At the HSE06+D3(BJ) level, an O vacancy near the interface of amorphous SiO2 on monolayer MoS2 (3.2 Å into the amorphous SiO2 from interface 1, total charge 0, reaction: Si-Si + H2 → Si-H + H-Si) (remark: one path at one site in one model; may include a change elsewhere in the stack; not checked against measurements) shows a relative energy of the initial state (zero: separated neutral site and H2 gas molecule) of -0.14 eV, a saddle-point energy relative to the neutral site and H2 at infinite separation of 2.14 eV and an energy change from the isolated neutral site and gaseous H2 to the final state of -0.97 eV.